Calculated properties

Task: estimate the EAM (force field) result for a (001)-oriented surface of Mo2W in I4/mmm (18.8 Å film).
Answer: surface energy 2.4 J/m^2